formula	symmetry	theory	electronic DOS in a window of about ±0.2 eV centered on the Fermi energy [states/eV per atom]
GaCu	P3m1, No. 156	r2SCAN	0.310